First-principles data

Cd2Al3GaSe8 (C2) / TPSS (remark: doubtful: it includes the strain energy of another functional's geometry) / formation energy -0.78 eV per atom
alpha-TiO (C2/m), (100) surface, 7.9 Å film / PBEsol / mean distance to the nearest neighbour 2.034 Å / distance between the film's outermost nuclei 6.005 Å / shortest distance between two atoms 2.005 Å
GeSb2Te4 (R3m), Mg substituting for Sb (site 2 of 2), 1 in 8 / r²SCAN+rVV10 / calculated widest gap near the Fermi level 0.326 eV / calculated gap between filled and empty levels 0.000 eV
zinc blende magnesium selenide(110) (F-43m, no. 216), d$_{slab}$ = 8.4 Å / PBE+D3(BJ) (remark: doubtful: it includes the strain energy of another functional's geometry) / surface energy 0.68 J/m²
ZrMoN$_2$(11-20) (P-6m2, no. 187), d$_{slab}$ = 7.3 Å / PBEsol / work function 3.83 eV
NiSi (Pmmn), (100) surface, 4.4 Å film / PBEsol / surface energy 1.79 J/m²
AlBN$_2$(11-20) (P3m1, no. 156), d$_{slab}$ = 5.7 Å / LDA (remark: doubtful: it includes the strain energy of another functional's geometry) / surface energy 0.95 J/m²
Cs$_4$RbF$_5$(010) (C2/m, no. 12), d$_{slab}$ = 8.5 Å / PET-MAD-S 1.6 (machine-learned potential) / surface energy 0.31 J/m²